According to r²SCAN, Al2B4N3As3 (space group P3m1) has a DOS near E$_F$ (about ±0.4 eV) of 0.273 states/eV per atom.

According to PBEsol, MoCrB$_4$ (space group P6/mmm, no. 191) has a DOS near E$_F$ (about ±0.4 eV) of 0.481 states/eV per atom and a largest single-site spin moment (m$_{max}$) of 1.739 μB.

According to LAK, In$_6$N$_5$P (space group P3m1, no. 156) (-0.8% biaxial strain in the (0001) plane) has a DOS near E$_F$ (about ±0.4 eV) of 0.051 states/eV per atom.

At the GFN1-xTB (tight binding) level, WTiS4 (space group Imma) (at 10 GPa) shows a DOS near E$_F$ (about ±0.4 eV) of 0.773 states/eV per atom.

At the PBE level, Fe$_3$CoPt$_3$Ni$_5$ (space group Pmmm, no. 47) shows a DOS near E$_F$ (about ±0.4 eV) of 0.888 states/eV per atom, a spin polarisation near the Fermi level of -50.91 % and a largest single-site spin moment (m$_{max}$) of 2.970 μB.

According to PBE, Hf4Ni7Ge6 (space group Im-3m) (remark: doubtful) has a DOS near E$_F$ (about ±0.4 eV) of 0.743 states/eV per atom.

According to LDA, TaRuN$_2$ (space group P$\bar{6}$, no. 174) has a DOS near E$_F$ (about ±0.4 eV) of 0.629 states/eV per atom.

At the MS2 level, ZrNbO$_4$ (space group P2$_1$2$_1$2, no. 18) (remark: doubtful: a missing or small moment may come from starting with too little spin, or none) shows a DOS near E$_F$ (about ±0.4 eV) of 0.464 states/eV per atom.